With rev-vdW-DF2, we obtain for SnCdO₂ (Aem2, #39) an E_f of -1.19 eV per atom.
With r2SCAN meta-GGA, we obtain for Ca₃SiSe (P3m1, #156) an E_f of -0.96 eV per atom.
As measured, NbN (hexagonal) has a formation enthalpy of -56.8 kcal/mol. Calculations on anti-NiAs-type niobium(III) nitride (started as NiAs type) with SevenNet-l3i5 (machine-learned potential) yield an E_f of -0.95 eV per atom.
With DFT (PBE), we obtain for Ga₃PAsSb (P3m1, #156) an E_f of -0.26 eV per atom.
With PET-OMat-S (machine-learned potential), we obtain for Mg₄CBr₄ (I4/mmm, #139) an E_f of -0.75 eV per atom.
With PBE+D3(BJ), we obtain for Na₃Cl₂Br (P6̄m2, #187) (remark: doubtful: it includes the strain energy of another functional's geometry) an E_f of -1.87 eV per atom.
With TPSS, we obtain for W₂TiRuO₈ (P2/m, #10) (remark: doubtful: it includes the strain energy of another functional's geometry) an E_f of -1.97 eV per atom.
Calculations on GaNbC₂ (P6₃mc, #186) with DFT (PBEsol) yield an E_f of 0.33 eV per atom.
With DFT (PBEsol), we obtain for MgTa2O6 (P42/mnm) an E_f of -2.94 eV per atom.
Experiment gives ZrS2 (hexagonal, P-3m1) a formation enthalpy of -577.4 kJ/mol (298 K). Calculations on zirconium disulphide (ZrS₂) (I4₁/amd, #141) with DFT (PBEsol) (remark: doubtful: it includes the strain energy of another functional's geometry) yield an E_f of -1.49 eV per atom.
Calculations on Sn₃Ge₃N₈ (R3̄m, #166) with DFT (PBE) yield an E_f of 0.27 eV per atom.
With r2SCAN+D3(BJ)-ATM, we obtain for WNbO₄ (P6̄m2, #187) an E_f of -2.21 eV per atom.
With DFT (PBEsol), we obtain for LiPd4Au2Cd (Pmmm) (remark: doubtful: it includes the strain energy of another functional's geometry) an E_f of -0.23 eV per atom.
Calculations on CaBaS2 (R-3m) with DFT (PBEsol) yield an E_f of -2.14 eV per atom.
With DFT-LDA, we obtain for Sn₃C₂Ge (P3m1, #156) an E_f of 0.81 eV per atom.
Calculations on PbCdSSe (P4/mmm) with DFT (PBEsol) yield an E_f of -0.47 eV per atom.
With DFT-LDA, we obtain for NiRhCl6 (C2) an E_f of -0.85 eV per atom.
With DFT (PBE), we obtain for MgCuO₂ (P6̄m2, #187) an E_f of -1.60 eV per atom.
With AM05, we obtain for La₂NiGaSb₄ (P4̄m2, #115) (remark: doubtful: it includes the strain energy of another functional's geometry) an E_f of -0.68 eV per atom.
Calculations on GePb6C (Pm) with DFT (PBEsol) yield an E_f of 0.44 eV per atom.
With DFT (PBEsol), we obtain for ZnPtSe₂ (P3̄m1, #164) (remark: doubtful: it includes the strain energy of another functional's geometry) an E_f of -0.17 eV per atom.
With PBE+D3(BJ), we obtain for MoNbSe4 (P-6m2) an E_f of -0.75 eV per atom.
With SevenNet-l3i5 (machine-learned potential), we obtain for Cu₂ScAlO₄ (C2/m, #12) an E_f of -2.18 eV per atom.
With MACE-MPA-0 (machine-learned potential), we obtain for Na2YAgBr6 (Fm-3m) an E_f of -1.46 eV per atom.
Calculations on MnCuAl₄ (I422, #97) with SevenNet-0 (machine-learned potential) yield an E_f of -0.23 eV per atom.
Calculations on NaSnN (P63mc) with SCAN (remark: doubtful: it includes the strain energy of another functional's geometry) yield an E_f of -0.15 eV per atom.
With PET-MAD-S 1.6 (machine-learned potential), we obtain for L21 AuAgZn₂ an E_f of -0.16 eV per atom.
With rVV10, we obtain for InGa3P4 (R3m) (remark: doubtful: it includes the strain energy of another functional's geometry) an E_f of -0.34 eV per atom.
With PET-OMAD-S+D3(BJ) (machine-learned potential), we obtain for CuInI₄ (P2/m, #10) an E_f of -0.64 eV per atom.
With DFT-LDA, we obtain for BaAl₂ZrO₆ (P4/mmm, #123) (remark: doubtful: it includes the strain energy of another functional's geometry) an E_f of -3.38 eV per atom.
With MACE-MPA-0 (machine-learned potential), we obtain for TaNiSi (F-43m) an E_f of -0.36 eV per atom.
Calculations on Cd5SSe2Te2 (R3m) with DFT (PBE) yield an E_f of -0.53 eV per atom.